At the r2SCAN+rVV10 level, cubic double perovskite strontium aluminum niobate (+0.75% biaxial strain parallel to (111)) shows a ΔE vs. the undeformed cell of 1.652 meV per atom and an average in-plane normal stress (+ tensile, − compressive) of 2.980 GPa. At the PET-MAD-S 1.6 (machine-learned potential) level, SrPd2In in Pmma (-2% biaxial strain in the (001) plane) shows a ΔE vs. the undeformed cell of 6.751 meV per atom and an average in-plane normal stress (+ tensile, − compressive) of -2.439 GPa. At the PBEsol+DMFT level, CrRh12Zn3 in P4/mmm shows a theoretical bandgap of 0.00 eV. According to DFT-PBEsol, LuIn3 in Pm-3m, no. 221 (same cell size and shape as NpIn3) has a density of states within about 0.4 eV of the Fermi energy of 0.445 states/eV per atom, a G_Hill of 27.05 GPa, a polycrystalline Young's modulus (Hill) of 69.97 GPa, an elastic constant C11 of 88.73 GPa, an elastic constant C12 of 40.32 GPa and an elastic constant C44 of 29.13 GPa. At the HSE06@PBE level, RbTe in Pbam, no. 55 ([100] axis strained by +2.4%, remaining dimensions unchanged) shows a theoretical direct band gap of 1.698 eV. According to MACE-MPA-0 (machine-learned potential), Ca3Mn2CoRu3As6 in F222, no. 22 has an average volume per atom of 18.0 A^3/atom. At the DFT-HSE06 level, RbK2P in P4/mmm, no. 123 (P4/mmm ordering, 67% unlike pairs) shows a theoretical bandgap of 0.00 eV. At the PET-MAD-S 1.6 (machine-learned potential) level, MoPb2S4Se2 in P-3m1, no. 164 (remark: doubtful: it includes the strain energy of another functional's geometry) shows a ΔHf of -0.14 eV/atom. At the vdW-DF-C09 level, Zn2ScPd3 in P4/mmm, no. 123 shows a ΔHf of -0.71 eV/atom. At the r2SCAN+rVV10 level, CrIBr2 in C2 (spins ferromagnetic) shows an average volume per atom of 29.7 A^3/atom. At the OFR2 level, Ni3Ga in Fm-3m, no. 225 shows a density of states within about 0.2 eV of the Fermi energy of 0.784 states/eV per atom and an average Fermi velocity of 3.032 10⁵ m/s. According to DFT-r2SCAN, PbMoF6 in P312 has a ΔHf of -2.65 eV/atom. At the DFT (LDA) level, SrRu2Pb2 in I4/mmm, no. 139 (same cell size and shape as SrRu2Ge2) shows a density of states within about 0.2 eV of the Fermi energy of 0.562 states/eV per atom. At the SevenNet-0 (machine-learned potential) level, Sr2HgPAs in Cmc21, no. 36 (remark: doubtful: it relaxed to a cell whose proportions differ from the given one's by over 8%) shows a frequency of the lowest Γ-point optical mode (negative values denote imaginary frequencies) of 31.33 cm-1. According to DFT-HSE06, strontium trisulfide (SrS3) in Aea2, no. 41 has a lattice parameter a of 6.985 Å, a lattice parameter b of 8.078 Å, a lattice parameter c of 7.210 Å, a mass density of 3.001 g/cm3, an average nearest-neighbor distance of 2.295 Å and a minimum first-shell coordination distance d_min of Sr of 3.008 Å. According to DFT (LDA), Sc3CoAu2 in P4/mmm has a theoretical bandgap of 0.00 eV.